formula; system; method; remark; eigenvalue of A(³¹P) closest to zero [MHz]; ³¹P hyperfine parameter A_yy (principal value of intermediate magnitude) [MHz]; ³¹P principal hyperfine coupling constant (largest in magnitude) [MHz]
GaP; S_P-O_P pair, charge +1, spin 1/2, about Cs symmetry, nucleus: P with 4 Ga at 2.35 to 2.37 Å, 2.37 Å from the atom with the most spin, mean of 2 alike; HSE06 hybrid DFT; "this charge is never the stable one; the isotropic part lacks core polarization"; 102; 106; 182
InP; C_P-C_P pair, charge +1, spin 1/2, about Cs symmetry, nucleus: P with 4 In at 2.54 to 2.60 Å, 2.56 Å from the atom with the most spin, mean of 2 alike; HSE06 hybrid DFT; "this charge is never the stable one; the isotropic part lacks core polarization"; 55.8; 57.2; 102